Computed values

the encounter complex for gas-phase conversion of NbBr5 and SiH(CH3)3 into NbHBr4 and SiBr(CH3)3 by ligand exchange (singlet) was studied in PBE0-D3(BJ)//ωB97X-D3(BJ) (remark: not checked against measurements), where its enthalpy at 298 K relative to the separated reactants equals -51.3 kJ/mol.
C on Al's site next to Mg on Al's site in alpha-Al2O3 (R-3c) (charge +3, C1 symmetry, local vibrational mode: the 3rd highest of 3, mostly of atoms other than the defect's C) was studied in r²SCAN (remark: its lab check passed, but had no case like this; the ground state's spin is unsure), where its harmonic wavenumber equals 1056 cm-1.